Calculated properties

r2SCAN predicts that Cs2RbAu3As2 [R-3m] has a cell volume per atom of 33.3 Å3/atom.

r2SCAN gives EuOs3Si3 [I4/mmm] a cell volume per atom of 15.9 Å3/atom.

r2SCAN predicts that NiCo3B2 [Fmm2, no. 42] has a B0 of 265 GPa.

r²SCANh gives Mg4ZnSe5 [I-4] a computed minimum direct band gap of 3.59 eV, a D_calc of 3.63 g cm⁻³ and an energy relative to competing phases of 12 meV atom⁻¹.

r²SCAN+rVV10 gives InHgRbF6 [Pmmm, no. 47] a formation energy per atom of -2.44 eV atom⁻¹.

PBEsol against the same mixture predicts that Pt3Y2Si [P-1, no. 2] (compare: mixture) has a PBEsol decomposition energy ΔE_decomp (compound minus competing-phase mixture) of 45 meV atom⁻¹.

r2SCAN gives NiNbB2 [Pnma, no. 62] a B0 of 286 GPa.

PBE+U predicts that Fe2Mn3O8 [C2/m, no. 12] has a D_calc of 4.27 g cm⁻³.

r2SCAN predicts that Cr4GeS8 [F-43m, no. 216] has a D_calc of 3.63 g cm⁻³, an energy relative to competing phases of 20 meV atom⁻¹ and a cohesion energy of 4.06 eV atom⁻¹.

r2SCAN gives Hg4CsAs3 [P4/mmm, no. 123] a modulus of rigidity of 6 GPa and a modulus of elasticity of 16 GPa.

PBE gives sodium thallide (NaTl) [Fd-3m, no. 227] a total magnetic moment per atom of 0.00 Bohr magnetons per atom.

r²SCAN+rVV10 gives SnGa2BaTe6 [P1, no. 1] a formation energy per atom of -0.67 eV atom⁻¹.

r2SCAN predicts that CdCaF4 [R-3m, no. 166] has a D_calc of 4.78 g cm⁻³, an energy relative to competing phases of 1 meV atom⁻¹ and a cohesion energy of 4.48 eV atom⁻¹.

r2SCAN predicts that PaCa2Si6 [R3m, no. 160] has a D_calc of 4.14 g cm⁻³, an energy relative to competing phases of 97 meV atom⁻¹, a cohesion energy of 4.65 eV atom⁻¹ and a DOS at the Fermi level of 0.43 per eV per atom.

BEEF-vdW against the same mixture gives Al2Be10C5N2 [R3m, no. 160] (compare: mixture) an E(compound) − E(competing-phase mixture) in BEEF-vdW of 41 meV atom⁻¹.

r2SCAN predicts that FeMnCu2S4 [I-4, no. 82] has a cell volume per atom of 18.5 Å3/atom.